First-principles data

Ta2Al3Ti2 (R-3m)
functional: rVV10
compression modulus: 132 GPa

Ni7Co (R-3m), on the lattice of Mn7Co
functional: DFT-PBEsol
D(E) averaged from about 0.2 eV below to about 0.2 eV above EF: 1.571 states/eV per atom
spin polarisation in the vicinity of the Fermi level: -71.01 %
c11: 332.8 GPa
c12: 155.4 GPa
c13: 87.14 GPa
c33: 402.3 GPa

Ag2MnSnS4 (I-4)
functional: PET-OMat-S (machine-learned potential)
polycrystalline shear modulus in the Voigt-Reuss-Hill approximation: 14.47 GPa
modulus of elasticity (Hill average): 39.78 GPa
ν (Hill average): 0.374
polycrystalline P-wave velocity: 4.003 km s⁻¹
transverse sound velocity vt of the polycrystalline aggregate: 1.794 km s⁻¹
elastic Debye temperature θD: 209.2 K

VReNbS6 (Cm)
functional: rev-vdW-DF2
D(E) averaged from about 0.2 eV below to about 0.2 eV above EF: 0.454 states/eV per atom

C6H5I2N (P212121), under biaxial strain of +2% in the (010) plane, other dimensions fixed
functional: r²SCAN+D3(BJ)-ATM
calculated Eg (direct): 3.040 eV

PbTa2O6 (P-31m)
functional: DFT-PBEsol
harmonic average of the effective mass of holes over crystal directions: 0.645 mₑ
polycrystalline shear modulus in the Voigt-Reuss-Hill approximation: 45.27 GPa
modulus of elasticity (Hill average): 118.6 GPa
c11: 241.7 GPa
c12: 126.3 GPa

YRu3AlSn (P6/mmm)
functional: rVV10
D(E) averaged from about 0.4 eV below to about 0.4 eV above EF: 1.107 states/eV per atom

BaTeF6 (C2)
functional: DFT-PBEsol
median energy of optical transitions: 9.941 eV

V6MoFe (P4/mmm), +2.4% biaxial strain in the (001) plane, other dimensions held
functional: v2-sregTM
D(E) averaged from about 0.2 eV below to about 0.2 eV above EF: 1.109 states/eV per atom

WIrNi2 (I4/mmm)
functional: DFT-PBEsol
formation enthalpy: -0.13 eV atom⁻¹

Pb4S2SeTe (I-42m)
functional: DFT-HSE06
calculated VBM–CBM gap: 0.70 eV

Ni5Mn2Sb (I4/mmm)
functional: OFR2
D(E) averaged from about 0.2 eV below to about 0.2 eV above EF: 0.593 states/eV per atom
largest local magnetic moment (spin contribution): 3.380 μB